Simulation summary

At the DFT-HSE06 level, CsO<sub>8</sub> (C2/m) shows a computed electronic band gap of 0.1 eV. At the DFT-r2SCAN level, Al<sub>4</sub>Ca<sub>3</sub>Si<sub>2</sub> (P-62m) shows a formation energy from the elements of -0.4 eV atom⁻¹. At the DFT-r2SCAN level, Ge<sub>5</sub>Mn<sub>6</sub>SbZr (P-6m2) shows a density of states at the Fermi level with spin-orbit coupling of 0.34 per eV per atom. At the r2SCAN+SOC level, N<sub>6</sub>SnSr<sub>7</sub> (Pbcn) shows a hole-band spin splitting of 0.00 meV, a spin-splitting parameter α of the valence band of 0.00 eV Å, a conduction-band spin splitting of 0.00 meV and a conduction-band spin-splitting coefficient α of 0.00 eV Å.